DFT results

Compound	Functional	Result	observed
stannite-type CuInS₄Zn₂	hybrid DFT (HSE06)	calculated VBM–CBM gap 2.0 eV	-
rock-salt strontium oxide	diffusion Monte Carlo on cohesion (with LDA's fixed nodes)	DMC cohesive energy 5.23 eV per atom	cohesive energy = 5.2008 eV per atom (cubic, 0 K)